{"formula": "NbHf3C2N2", "sg": "R-3m, #166", "xc": "PET-OMat-S (machine-learned potential)", "formation energy per atom [eV/atom]": -1.33}
{"formula": "MnCaSb2", "sg": "P4/nmm, #129", "xc": "DFT (r2SCAN)", "formation energy per atom [eV/atom]": -0.70}